Simulation summary

SevenNet-l3i5 (machine-learned potential) predicts that InScZnO4 (R3m, No. 160) (+1% biaxial strain in the (0001) plane) has an E(ε) − E(0) of 2.253 meV/atom and a mean in-plane normal stress in the tension-positive convention of 2.708 GPa.

PBE predicts that CaMgFeH6 (F-43m, No. 216) (+1.5% biaxial strain in the (110) plane) has an E(ε) − E(0) of 1.709 meV/atom and a mean in-plane normal stress in the tension-positive convention of 2.017 GPa.

MACE-MPA-0 (machine-learned potential) gives Ba2VNbO6 (P4/mmm) (-0.75% uniaxial strain along [001]) an E(ε) − E(0) of 0.355 meV/atom and a uniaxial stress σ (positive in tension) of -1.058 GPa.

EAM (force field) gives WCo3PtNi3 (P-4m2, No. 115) (+2% uniaxial strain along [110]) (remark: doubtful) an E(ε) − E(0) of 0.781 meV/atom and a uniaxial stress σ (positive in tension) of 1.044 GPa.

EAM (force field) predicts that Fe4CoPdNi2 (Amm2, No. 38) (+3% biaxial strain in the (001) plane) has an E(ε) − E(0) of 11.98 meV/atom and a mean in-plane normal stress in the tension-positive convention of 5.087 GPa.

PET-OMat-S (machine-learned potential) predicts that IrMn (C2/m, No. 12) (+1.5% biaxial strain in the (001) plane, other dimensions held) has an E(ε) − E(0) of 5.882 meV/atom and a mean in-plane normal stress in the tension-positive convention of 3.864 GPa.

LDA predicts that ordered Si0.5Ge0.2Sn0.3 (Cm, No. 8) (+1% biaxial strain in the (001) plane) has an E(ε) − E(0) of 1.846 meV/atom and a mean in-plane normal stress in the tension-positive convention of 1.306 GPa.

LDA predicts that cubic BaTiO3 (Pm-3m, No. 221) (+0.8% biaxial strain in the (001) plane) has an E(ε) − E(0) of 1.683 meV/atom and a mean in-plane normal stress in the tension-positive convention of 2.975 GPa.

MACE-MPA-0 (machine-learned potential) gives Mg2Zn3O5 (Imm2) (+0.5% biaxial strain in the (001) plane) an E(ε) − E(0) of 0.207 meV/atom and a mean in-plane normal stress in the tension-positive convention of 0.532 GPa.

PET-OMAD-S (machine-learned potential) predicts that a two-dimensional crystal of V2O5 (+3% uniaxial strain along a shortest lattice vector, other dimensions held) has an E(ε) − E(0) of 7.027 meV/atom and an in-plane uniaxial stress (+ tensile, − compressive) of 2.644 N/m.

PET-OMat-S (machine-learned potential) predicts that ordered Hf0.25Zr0.75Se2 (C2/m, No. 12) (+1.2% uniaxial strain along [100]) has an E(ε) − E(0) of 0.622 meV/atom and a uniaxial stress σ (positive in tension) of 0.626 GPa.

PET-OMat-S (machine-learned potential) gives Fe3PdNi2 (C2/m, No. 12) (+1% biaxial strain in the (001) plane) an E(ε) − E(0) of 1.981 meV/atom and a mean in-plane normal stress in the tension-positive convention of 2.592 GPa.